Simulation summary

DFT-PBEsol run on BaSnO3 (barium stannate) in P63/mmc finished: density = 6.223 g/cm³, mean distance to the nearest neighbour = 2.263 Å, lattice constant a = 5.873 Å, lattice constant c = 5.432 Å, mean distance from the Sn site to its 6 nearest neighbours = 2.095 Å; vs measured: BaSnO3 (Pm-3m): density 7.24 g/cm³
r²SCAN+rVV10 run on WSeS, sheet finished: calculated smallest direct gap = 1.843 eV
DFT-r2SCAN run on ordered Hf0.5Ti0.5O2 in P-4m2, P = 6 GPa finished: lattice constant a = 3.452 Å, lattice constant c = 5.078 Å, density = 7.967 g/cm³, mean distance to the nearest neighbour = 1.972 Å, shortest distance from Hf to its first shell of neighbours = 1.995 Å, longest distance from Hf to its first shell of neighbours = 1.995 Å; vs measured: Hf0.5Ti0.5O2 (Pbcn) at ambient pressure: density 7.21 g/cm³
DFT-PBEsol run on Cu5 Ni1 in C2/m, biaxially strained by -1.5% in the (001) plane finished: lattice constant a = 4.273 Å, lattice constant b = 7.414 Å, lattice constant c = 4.365 Å, density = 9.534 g/cm³, mean distance to the nearest neighbour = 2.463 Å, shortest distance from Ni to its first shell of neighbours = 2.469 Å
DFT-r2SCAN run on ordered Mg1.5Zn1.5Al2N4 in C2, uniaxially strained by -3% along [010] finished: mean electron effective mass = 0.25 m_e
SevenNet-0+D3(BJ) (machine-learned potential) run on Cd1 Hg2 S3 in P3m1 finished: volume = 26 Å³/atom
DFT-PBEsol run on sederholmite (nickel selenide), biaxially strained by -2% in the (0001) plane finished: strain normal to the (0001) plane = 2.176 %
WC run on S2 Te1 Zn3 in P3m1 finished: formation energy = -0.6 eV/atom